When an ordered monolayer of the carboxylic acid C7H6O2 (R-COOH → RCOO* + H*, R = phenyl, H* on a surface anion) on bare RuO₂(110) surface (Γ = 5.1 molecules nm⁻², 2/cell) is calculated with BEEF-vdW on rev-vdW-DF2 geometries (remark: this kind of calculation missed its lab check; r2SCAN+rVV10's magnetism here may be an artefact; such changes were mostly too negative; not every molecule is bonded to the surface; protons moved, so the layer isn't quite the equation's product; without spin, though the layer may be magnetic), the change in work function on coating is -1.64 eV. We ran HSE06 on r2SCAN+rVV10 geometries on HfO₂ (polar orthorhombic, Pca2_1) with Ca on 3.12% of cation sites and O-site vacancies of which 1.56% of O sites are compensating and 3.12% uncompensated (zero stress, single Hf₃₁CaO₆₁ SQS, homogeneous polarization switching via Pbcm, O ions crossing the cation planes) (remark: not checked against measurements) and found that its switching barrier is 194.7 meV per formula unit. When the reaction Si(SiH3)4(g) + H* → Si(SiH3)3* + SiH4(g) (exchange with a surface group; the two bonds swap partners) at a surface Si atom on H-covered Si(111) (1.15 nm² cell) is calculated with r2SCAN+rVV10, the zero-point correction to the activation barrier (from the adsorbed state) is -0.03 eV, the zero-point correction to the transition-state energy (relative to the separated reactants) is -0.02 eV, the zero-point correction to the adsorption energy before reaction is 0.01 eV and the zero-point correction to the reaction energy (from the separated reactants to the separated products) is -0.04 eV. When the La_Zr-W_Hf associate in ordered Hf₀.₅Zr₀.₅O₂ (#7) (polar orthorhombic phase, Hf and Zr in alternate (001) planes, charge -3, spin 1, about C1 symmetry, nucleus: Zr with 7 O at 2.06 to 2.22 Å, 3.46 Å from the atom with the most spin) is calculated with HSE06 hybrid DFT (remark: not checked against measurements), the quadrupole coupling eQVzz/h of ⁹¹Zr is 24.4 MHz and the field-gradient asymmetry η is 0.63. When a single W adatom on α-cristobalite SiO2(101) with 2.4 OSiMe3 and 2.4 OH per nm² (before reaction with the surface) is calculated with r2SCAN+rVV10 (remark: this method missed its lab check; may include a change of the surface itself; an atom lies within the surface; rests on an intact structure that is metastable against reacting with the surface), the binding energy against the free atom (positive if bound) is 0.53 eV. When the band of the O-C stretch of CH2 bonded to C and O (mixed with the C-C stretch of CH3 bonded to C; 2 modes per cell) at the reacting site after the step O-H* + Si(OEt)4 → O-Si(OEt)3* + EtOH on amorphous InGaZnO₄ surface model (OH coverage = 6.9 nm⁻²) (A_cell = 1.2 nm²) is calculated with r2SCAN+rVV10 (remark: one small patch, and a learned potential made the glass; the product may have lower forms), the mean length of the stretching bonds is 1.441 Å, the Cartesian force constant between the bond's two atoms (along the bond) is 17.6 eV/Å² and the share of the named motion in the band is 53 %. We ran r2SCAN meta-GGA on an O vacancy near the interface of amorphous HfO2 on amorphous SiO2 (0.6 Å into the amorphous HfO2 from interface 2, total charge 0, reaction: the O vacancy + H2 → 2 H on its cations) (remark: one path at one site in one model; only H's modes are counted, with one too many at the saddle; not checked against measurements) and found that its zero-point correction to the forward barrier (with hydrogen) is 0.009 eV, its zero-point correction to the forward barrier (with deuterium) is 0.007 eV, its zero-point correction to the reverse barrier (with hydrogen) is -0.001 eV, its zero-point correction to the reverse barrier (with deuterium) is 0.000 eV, its zero-point correction to the reaction energy (with hydrogen) is 0.010 eV and its zero-point correction to the reaction energy (with deuterium) is 0.007 eV. When the aqueous cleavage of the Ge-O bond of Ge(GeH3)2(OH)-OGeH3 (a cluster model of germanium's native oxide) by F⁻ (explicit solvation by 3 further H2O, 1 mol dm⁻³ etchant, by an associative mechanism) is calculated with ωB97M-V/SMD//B3LYP-D4 (remark: this method missed its lab check), the Gibbs energy barrier at 25 °C (largest rise from the reactants or any minimum reached first) is 77.1 kJ/mol, the log10 of the Eyring rate per bond in s⁻¹ (25 °C, 1 mol/L of etchant) is -0.7 and the log10 of the second-order Eyring rate constant per bond in L mol⁻¹ s⁻¹ (25 °C, dilute limit) is -0.7. When a Zr atom (bonded to 5 O at 1.93 to 2.17 Å; 2.0 Å from the defect's centre; 1.4 Å into the amorphous ZrO2 from the interface) at an O vacancy (charge +2; 0.3 Å into the amorphous ZrO2 from the interface) in a stack of amorphous ZrO2 on amorphous SiO2 is calculated with HSE06 hybrid DFT (remark: one small model of the interface; includes a wider rearrangement of the stack; atoms move off their sites), the intrinsic-atomic-orbital (IAO) charge of Zr (ground state) is 1.61 e. When Si on Ga's site next to a vacancy of Ga in zinc-blende GaAs (F-43m) (charge 0, spin 1, about C1 symmetry, nucleus: As with 3 Ga at 2.44 to 2.46 Å, 3.91 Å from the atom with the most spin) is calculated with HSE06 hybrid DFT (remark: the ground state is unsure; the isotropic part lacks core polarization; in a test radical the isotropic part was over 25% off the all-electron value), the isotropic ⁷⁵As hyperfine coupling a is 180 MHz and the axial ⁷⁵As hyperfine coupling b (A∥ = a + 2b) is 83.2 MHz. When the Si-Ti pair (Si on Cu's site and Ti on Cu's site) in Cu (Fm-3m) (108-site supercell, 2.63 Å apart, on lattice sites 2.53 Å apart, sharing 4 host neighbours) is calculated with r2SCAN meta-GGA, the shortest Ti-Cu distance is 2.55 Å and the displacement of Ti off the lattice site is 0.02 Å. When S trapped at a vacancy of O in IrO2 (P42/mnm) (S next to 3 Ir and 1 O) is calculated with r2SCAN meta-GGA, the Bader charge of S is -0.09 e and the Bader volume of S is 14.4 Å³. We ran r2SCAN meta-GGA on an O atom (bonded to 3 Ga; 3.43 Å from the defect) at an O vacancy (charge +2; the missing O was bonded to 2 Ga and 1 Zn; nearest metals Ga at 2.1 Å, Ga at 2.5 Å, Zn at 2.6 Å, Ga at 2.9 Å and Ga at 3.3 Å) in gallium zinc oxide (amorphous, 5 Ga per 1 Zn) (remark: such values missed their lab check; a learned potential made the glass; includes a lasting rearrangement of the glass) and found that its quadrupole coupling C_Q of ¹⁷O is 5.49 MHz and its field-gradient asymmetry η is 0.77. When the etch step *GaF + *N + HF(g) + H2O(g) → *GaF-F + *N-H + H2O(g), where F is shared with Ga (HF splitting its H-F bond over GaF and N, with H2O as the proton's relay) on GaN(0001) with 3 F per 4 outermost Ga atoms (initial first coordination shell of one N: four Ga neighbors at 1.95, 1.97, 1.98, 1.99 Å, in-plane cell area 1.05 nm²) is calculated with rev-vdW-DF2//r2SCAN+rVV10 (remark: not checked against measurements; other bonds change too; the polar slab has an unscreened field), the co-adsorption energy of both molecules before reaction (negative if bound) is -2.81 eV. We ran rev-vdW-DF2 on an ordered monolayer of the thiol C12H23F3S (R-SH → RS* + H*, R = 12,12,12-trifluorododecyl, H* on a surface anion) on bare AlN(10-10) surface (Γ = 2.59 molecules nm⁻², 2/cell) (remark: this kind of calculation missed its lab check) and found that its monolayer thickness (from the uncoated surface's top atom to the molecules', not counting H) is 10.4 Å. We ran transition-state theory on HSE06-D3(BJ)//r2SCAN+rVV10 on the reaction O-AlEt2* + H2O2 → O-AlEt(OEt)* + H2O (oxidant's insertion; following O-H* + AlEt3 → O-AlEt2* + C2H6; the grafted Al is bonded to one O and one OH of the surface) on hydroxylated α-Al₂O₃(0001) surface (15.3 bridging OH nm⁻²) (lateral cell area of 1.37 nm²) (remark: not checked against measurements) and found that its log10 of the rate constant of crossing the barrier in s⁻¹ (from the adsorbed state, 300 °C) is 6.2 and its log10 of the rate constant of crossing the barrier in s⁻¹ (from the adsorbed state, 400 °C) is 7.1. When an O atom (bonded to 2 Ga and 1 Zn at 1.81 to 2.01 Å) in gallium zinc oxide (amorphous, 2 Ga per 1 Zn) (melt-quench model no. 4, without defects) is calculated with r2SCAN with semicore states (remark: such values missed their lab check; a learned potential made the glass), the quadrupole coupling C_Q of ¹⁷O is 5.22 MHz. We ran binary-encounter-Bethe (BEB) theory on G0W0 levels//ωB97X-D3(BJ) on gaseous GeF2(OH) (name: difluoro(hydroxo)germanium) (remark: not checked against measurements) and found that its total electron-impact ionization cross section at 100 eV is 7.10 Å², its total electron-impact ionization cross section at 200 eV is 6.23 Å², its total electron-impact ionization cross section at 500 eV is 3.98 Å² and its total electron-impact ionization cross section at 1000 eV is 2.49 Å². We ran r2SCAN+rVV10 on hydroxylated monoclinic HfO₂(001) (7.6 bridging OH per nm²) with adsorbed N₂ (associative (non-dissociative) adsorption at 0.95 nm⁻²) (remark: not checked against measurements) and found that its adsorption energy (negative if bound) is -0.25 eV. We ran r2SCAN on HSE06 geometries on the Hf_Si-P_Si associate in β-Si₃N₄ (charge 0, spin 1/2, about C1 symmetry, nucleus: N with 3 Si at 1.73 to 1.76 Å, 3.17 Å from the atom with the most spin) (remark: this charge is never the stable one) and found that its quadrupole coupling eQVzz/h of ¹⁴N is -1.99 MHz and its net spin on the atom (in its Voronoi cell) is 0.073 electrons. We ran RPBE//rev-vdW-DF2 on Mo(N(CH3)2)4 adsorbed on Si-terminated tetragonal MoSi2(112) precovered with 4.8 I per nm² (1.65 nm² cell) (remark: the same calculation in rev-vdW-DF2 missed its lab check on clean surfaces; includes a transfer of charge that depends on the cell, and is probably overstated; an adsorbed state may be short-lived; it binds differently on the clean surface) and found that its change in adsorption energy from the clean surface (positive if weaker) is -0.16 eV. We ran HISS on H_i near the interfaces of the HfO₂/SiO₂/Si(001) stack (SiO₂/Si(001) interface 1 (upper Si face), 1.4 Å into the a-SiO₂, bound to 2 Si in the +1 charge state and 1 Si in the -1 state) (remark: one site in one model; its rebonding leaves an atom further out short of a bond; the same calculation in HSE06 missed its lab check) and found that its transition level above valence band of Si (0/-1) is 1.14 eV. We ran PBEsol on HSE06 geometries on Si on Zr's site next to interstitial O in monoclinic ZrO2 (P21/c) (charge +1, spin 1/2, about C1 symmetry, nucleus: Zr with 8 O at 2.04 to 2.71 Å, 2.71 Å from the atom with the most spin) (remark: the isotropic part is numerically unsure by about 3 MHz; the isotropic part lacks core polarization) and found that its isotropic ⁹¹Zr hyperfine coupling a is 1.40 MHz. We ran PBEsol on r2SCAN geometries on Au solute in NbN (#187) (rich limits from the elemental reference phases or the onset of spontaneous vacancy formation, neglecting secondary compound phases) (remark: the same calculation in r2SCAN missed its lab check) and found that its equilibrium activation energy of diffusion by Nb vacancies, from its most stable site (Nb-rich) is 5.89 eV and its equilibrium activation energy of diffusion by Nb vacancies, from its most stable site (N-rich) is 3.22 eV.